Simulation summary

Compound & Symmetry & System & Functional & Result \\
\hline
cubic Mg2PbO4 & Fd-3m, no. 227 & - & SevenNet-0 (machine-learned potential) & volume per atom 12.5 Å^3/atom \\
tetragonal RbIn4I5 & I4/m, no. 87 & +0.75% biaxial strain in the (001) plane & PBE0+SOC & computed smallest direct gap 3.038 eV; strain energy 0.515 meV/atom; average in-plane stress (σxx + σyy)/2 (tensile > 0) 0.237 GPa \\
trigonal CsNa2I3 & P-3m1, no. 164 & - & PET-OMAD-S (machine-learned potential) & incompressibility 13 GPa \\
Ti2TaW5 & C2/m & +3% biaxial strain in the (001) plane & LDA & DOS near EF (about ±0.2 eV) 0.856 states/eV per atom \\